{"compound": "W", "space_group": "Im-3m", "system": "substitutional Co on the W site at the maximum of the generalized stacking fault energy (GSFE) curve for 1/2[1-11] slip on the (110) plane", "method": "r2SCAN", "remark": "not checked against measurements", "E_seg at the site nearest the fault plane, negative for binding [eV]": -0.637, "change in fault energy per 1% of sites, estimated for a dilute random solid solution [mJ/m²]": -35.9}
{"compound": "GaP", "space_group": "F-43m", "system": "substitutional C solute on the P site at a coherent (111) twin boundary, a rotation twin, charge -1", "method": "r2SCAN (VASP)", "remark": "not checked against measurements; uncertain by about 0.005 eV from the potential step across the fault", "dopant segregation energy at the site closest to the fault plane, taken from the side of the polar fault with the lower dopant energy, negative values meaning segregation is favored [eV]": 0.040, "minimum segregation energy over sites near the planar fault, for the side of the polar fault on which the defect has the lower energy, negative if bound to the fault [eV]": 0.002}